Simulation summary

[RPBE//r2SCAN+rVV10] hydrogen-terminated Si(110) surface, reaction Ga(CH3)3(g) + H* → Ga(CH3)2* + CH4(g) (exchange with a surface group; the two bonds swap partners) at a surface Si atom, 1.25 nm² cell (remark: not checked against measurements): energy change on reactant adsorption (adsorbed minus separated) = 0.24 eV, ΔE from infinitely separated reactants to infinitely separated products = -0.45 eV, pre-desorption reaction energy E_rxn (vs. separated reactants) = -0.36 eV, desorption energy of the gaseous byproduct = -0.08 eV
[ωB97M-V//r2SCAN+rVV10] α-cristobalite SiO2(101) with 4.9 single Si-OH groups per nm², reaction O-SiMe3* + OH → O-SiMe2(OH)* + Me (ligand's substitution by a radical; following O-H* + SiMe3(NMe2) → O-SiMe3* + HNMe2; the grafted Si is bonded to one O of the surface), 1.63 nm² cell (remark: not checked against measurements): energy of adsorption before reaction, with negative values for bound states = -0.23 eV, energy of the separated products relative to the separated reactants, at the best site found = -2.01 eV
[RPBE//r2SCAN+rVV10] AlN(0001):H, reaction AlCl3(g) + H* → AlCl2* + HCl(g) (exchange with a surface group; the molecule's Cl atom bonds to the surface group's H atom, and the rest of the molecule stays on the surface) at a surface Al atom, H on three top atoms in four, 1.00 nm² cell (remark: not checked against measurements): energy of adsorption before reaction, with negative values for bound states = -1.64 eV, reaction energy after desorption of the gaseous product, relative to the separated reactants = 0.10 eV, pre-desorption reaction energy, from separated reactants to adsorbed products = 0.16 eV, desorption energy E_des (gaseous product) = -0.06 eV
[RPBE//r2SCAN+rVV10] clean Si(001)-(2×1), reaction SbH3(g) → SbH2* + H* (dissociative adsorption; SbH2 goes to the Si atom and H to the Ge atom) at the two atoms of one dimer (bare Si and bare Ge), 2.36 nm² cell (remark: not checked against measurements): energy of adsorption before reaction, with negative values for bound states = -0.41 eV, reaction energy ΔE, separated reactants → product = -1.47 eV
[RPBE//r2SCAN+rVV10] clean Ge(001)-(2×1), reaction BH3(g) → BH2* + H* (dissociative adsorption) at the two atoms of one dimer (bare Ge and bare Ge), 2.56 nm² cell (remark: not checked against measurements): energy of adsorption before reaction, with negative values for bound states = -0.88 eV
[RPBE//r2SCAN+rVV10] β-Si3N4(0001) surface with 6.0 NH2 groups and 6.0 NH groups per nm², etch step (*N)2(*NH)Si(OCH3) + H2O(g) → (*N)2Si(OCH3)(OH)···*NH2 (H2O adding across the Si-N back bond (to *NH)), 1.50 nm² cell (remark: not checked against measurements): energy change on adsorption of the intact reactant (negative if bound) = -0.13 eV, ΔE (separated reactants → product) = 1.56 eV
[RPBE//r2SCAN+rVV10] hydroxylated monoclinic HfO2(-111), with 2.3 terminal OH and 2.3 bridging OH per nm², reaction O-H* + WF6 → O-WF5* + HF (first ligand exchange), 1.31 nm² cell (remark: not checked against measurements; other bonds change too): energy of adsorption before reaction, with negative values for bound states = -0.19 eV, reaction energy after desorption of the gaseous product, relative to the separated reactants = -0.65 eV, pre-desorption reaction energy, from separated reactants to adsorbed products = -0.15 eV
[RPBE//r2SCAN+rVV10] bare GaN(10-10), reaction NH3(g) → NH2* + H* (dissociative adsorption; NH2 goes to the Ga atom and H to the N atom) at two bonded surface atoms (bare Ga and bare N), 1.32 nm² cell (remark: not checked against measurements): energy of adsorption before reaction, with negative values for bound states = -1.04 eV
[rev-vdW-DF2//r2SCAN+rVV10] clean (-111) facet of m-ZrO2, ligand transfer O* + CCl4 → O-CCl3* + Cl*, which hands Cl to a top Zr atom (originally bonded to 6 O), 1.33 nm² cell (remark: not checked against measurements): energy of adsorption before the reaction step (negative if bound) = -0.65 eV
[RPBE//r2SCAN+rVV10] H-covered InP(001)-2×2, reaction Zn(CH3)2(g) + H* → ZnCH3* + CH4(g) (exchange with a surface group; the molecule's C atom bonds to the surface group's H atom, and the rest of the molecule stays on the surface) at a surface P atom, one H on each dimer, 1.39 nm² cell (remark: not checked against measurements): energy of adsorption before reaction, with negative values for bound states = 0.25 eV, reaction energy after desorption of the gaseous product, relative to the separated reactants = -0.97 eV, pre-desorption reaction energy, from separated reactants to adsorbed products = -0.79 eV, desorption energy E_des (gaseous product) = -0.18 eV
[HSE06-D3(BJ)//r2SCAN+rVV10] otherwise H-covered 4H-SiC(000-1), reaction NH3(g) → NH2* + H* (dissociative adsorption) at two neighbouring top atoms (bare C and bare C), 0.98 nm² cell (remark: not checked against measurements): energy of adsorption before reaction, with negative values for bound states = -1.20 eV, reaction energy ΔE, separated reactants → product = -3.12 eV
[rev-vdW-DF2//r2SCAN+rVV10] clean, fully strained Si0.75Ge0.25(001)-2×1, lattice-matched in plane to Si (strain −1.0%), reaction BH3(g) → BH2* + H* (dissociative adsorption) at the two atoms of one dimer (bare Ge and bare Ge), 2.36 nm² cell (remark: not checked against measurements; one random arrangement of the alloy): energy of adsorption before reaction, with negative values for bound states = -1.26 eV, reaction energy ΔE, separated reactants → product = -1.20 eV